Computed values

Crystal & Symmetry & Case & Theory & Remark & Result \\
\hline
α-Ga$_{4}$GeO$_{8}$ & C2/m & - & PBEsol & - & direction-averaged hole mass m$_{h}$ (harmonic mean) 2.999 m_e \\
TiSi2C3 & P3m1 & +3% uniaxial strain along [0001] & PBE & - & direction-averaged hole mass m$_{h}$ (harmonic mean) 0.744 m_e; energy difference ΔE with respect to the unstrained lattice 11.33 meV per atom; longitudinal stress in uniaxial tension (+) or compression (−) 10.69 GPa \\
YLuAl2O6 & P-3m1 & +1.6% biaxial strain in the (10-10) plane, other dimensions held & PBE & - & direction-averaged hole mass m$_{h}$ (harmonic mean) 1.271 m_e; energy difference ΔE with respect to the unstrained lattice 7.381 meV per atom; mean in-plane stress (negative in compression) 6.082 GPa \\
Na3InF6 & Fm-3m & - & SCAN & doubtful & direction-averaged hole mass m$_{h}$ (harmonic mean) 2.893 m_e \\
Bi$_{3}$SbTe$_{6}$ & - & 2D sheet, biaxial in-plane strain ε = +1.6% & r²SCAN & doubtful & direction-averaged hole mass m$_{h}$ (harmonic mean) 0.599 m_e \\
Al2AsSb & R3m & - & LDA & - & direction-averaged hole mass m$_{h}$ (harmonic mean) 0.199 m_e \\
Zn$_{3}$SeTe$_{2}$ & I$\bar{4}$m2 & +2.4% [001] uniaxial strain, lateral dimensions fixed & LDA & - & direction-averaged hole mass m$_{h}$ (harmonic mean) 0.156 m_e \\
AlB3N4 & Imm2 & - & LDA & doubtful & direction-averaged hole mass m$_{h}$ (harmonic mean) 1.149 m_e \\
HfTiZr$_{2}$O$_{8}$ & I$\bar{4}$2m & +1.5% [001] uniaxial strain, lateral dimensions fixed & r²SCAN & - & direction-averaged hole mass m$_{h}$ (harmonic mean) 1.687 m_e; energy difference ΔE with respect to the unstrained lattice 2.160 meV per atom; longitudinal stress in uniaxial tension (+) or compression (−) 4.629 GPa \\
MgZnSc$_{4}$O$_{8}$ & F$\bar{4}$3m & - & PBEsol & - & direction-averaged hole mass m$_{h}$ (harmonic mean) 1.054 m_e \\
α-GaPO$_{4}$ & P3$_{1}$21 & +2.4% (0001) biaxial strain & LDA & doubtful & direction-averaged hole mass m$_{h}$ (harmonic mean) 5.906 m_e \\
La$_{2}$Mn$_{2}$O$_{7}$ & Fd$\bar{3}$m & - & r2SCAN+rVV10 & - & direction-averaged hole mass m$_{h}$ (harmonic mean) 2.205 m_e; maximum site-projected spin moment 2.603 μB \\